compound, space group, case, functional, remark, result
an extra F atom in amorphous Ru50Ta50, -, "mean over cells, at the most stable site", r²SCAN, a learned potential made the glass, distance from F to the nearest host atom 2.12 Å; coordination number of F 4.3
cubic indium(III) oxide, -, "Cr_In, charge +1, spin 1, on the In site with 6 O at a mean 2.19 Å, about C2 symmetry, nucleus: In with 6 O at 2.12 to 2.32 Å, 3.37 Å from the atom with the most spin, mean of 2 alike", HSE, the isotropic part lacks core polarization, principal ¹¹⁵In hyperfine value (smallest in size) 30.1 MHz; principal ¹¹⁵In hyperfine value (middle in size) 30.3 MHz; principal ¹¹⁵In hyperfine value (largest in size) 33.5 MHz
amorphous Ga2O3 (a-Ga2O3), -, "Ga atom (bonded to 4 O; 2.58 Å from the defect) at an O vacancy holding one H (charge +1; as H on metal; the missing O was bonded to 3 Ga; nearest metals Ga at 1.7 Å, Ga at 2.5 Å, Ga at 2.6 Å, Ga at 3.6 Å and Ga at 3.6 Å)", LAK on r2SCAN geometries, such values missed their lab check; a learned potential made the glass; includes a lasting rearrangement of the glass, quadrupole coupling C_Q of ⁷¹Ga 17.6 MHz
"wz-Al0.75Sc0.25N with Zr and compensating vacancies on 6.25% and 2.08% of the cation lattice sites, respectively", -, "(0001) film, -1% biaxial strain, one Al32Sc12Zr3N48 SQS", r²SCAN, not checked against measurements, longitudinal sound speed along c at open circuit 8.84 km/s
Cu(cyclo[CCH2CH2CHCHCH2CH2CH])(hfac) adsorbed on Al-terminated θ-CuAl2(001), -, hfac: hexafluoroacetylacetonate, optB88-vdW//rev-vdW-DF2, the same calculation in rev-vdW-DF2 missed its lab check; the surface itself rearranges, "formation energy (against Cu(s), CH4(g), H2O(g), HF(g) and H2(g)) 13.88 eV"
gas-phase dissociative ionization e⁻ + WF6(NMe3) → WF6⁺ + NMe3 + 2 e⁻, -, -, ωB97M-V//ωB97X-D3(BJ), not checked against measurements, thermochemical threshold energy at 0 K 14.28 eV
Al(CH3)3Br* dissociation to Al(CH3)2Br* + CH3* on Al3Ti(110)-Al, -, -, harmonic transition-state theory on r2SCAN+rVV10//rev-vdW-DF2, "the same calculation in rev-vdW-DF2 missed its lab check on barriers; an adsorbate has partly split; only an estimate, as no saddle converged; further bonds break past the saddle", "log10 of the backward rate constant in s⁻¹ (300 °C, per site at unit coverages) 5.9"
amorphous HfO2 with 6.7 OH per nm², -, "band of the O-H stretch of OH bonded to two Hf (the 2nd highest in wavenumber of 3 such; 2 modes per cell), 1.2 nm² cell", r2SCAN+rVV10, "one small patch, and a learned potential made the glass", mean length of the stretching bonds 0.961 Å; Cartesian force constant between the bond's two atoms (along the bond) 49.6 eV/Å²
amorphous In-Ga-O with In:Ga = 1:1, -, "12 non-hydroxyl O atoms (those within 4 Å of the defect) at interstitial H (charge -1; as a hydroxyl; nearest metals In at 2.4 Å, In at 2.5 Å, Ga at 2.8 Å, In at 2.9 Å and In at 3.0 Å)", r²SCAN, "not checked against measurements; a learned potential made the glass; it may ionize in a larger cell; metals trap two of the electrons, and in HSE06 such forms are almost never as stable as charge +1; includes a lasting rearrangement of the glass; without the cell's charged background, about 0.2 eV higher per unit of positive charge", mean initial-state O 1s binding-energy shift (relative to the same atoms without the defect) -0.15 eV
indium gallium zinc oxide, P2/m, "technetium on the gallium site, Ga and Zn ordered in rows, charge +3, spin 1/2, about Cs symmetry, nucleus: In with 6 O at 2.11 to 2.37 Å, 3.7 Å from the atom with the most spin, mean of 2 alike", HSE, "the sign means little, as η is near 1", quadrupole coupling eQVzz/h of ¹¹⁵In 188 MHz; field-gradient asymmetry η 0.90
the gas-phase dissociative ionization e⁻ + TaH4 → TaH3⁺ + H + 2 e⁻, -, -, PBE0-D3(BJ)//ωB97X-D3(BJ), not checked against measurements, thermochemical threshold energy at 0 K 10.71 eV
aluminum (Al), "Fm-3m, No. 225", "freestanding 1.15-nm-thick (111)-oriented thin film, slab of 5 atomic layers, ordered O adlayer (7.3 atoms/nm²) on the top surface", RPBE on rescaled r2SCAN geometries, this method missed its lab check on elements' work functions, work function (mean of the top and bottom faces) 4.11 eV